DFT results

We ran LDA on r²SCAN+rVV10 geometries on an isolated slab of 6 cation layers cleaved from bulk Fm-3m fluorite CeO2 parallel to (100) (with 1 H2O taken up on each face per 29 Å² cell) (remark: not checked against measurements) and found that its energy relative to the bulk cubic (fluorite, Fm-3m) phase and free H2O at 0 K is 235.7 meV per cation.